First-principles data

Crystal & Symmetry & Functional & Calculated E_gap [eV] \\
\hline
Li2Ca11Mg21Pd2O36 & Cm, monoclinic & PBE0 & 2.76 \\
Sr2SnSe5 & P2_12_12, orthorhombic & hybrid DFT (HSE06) & 1.75 \\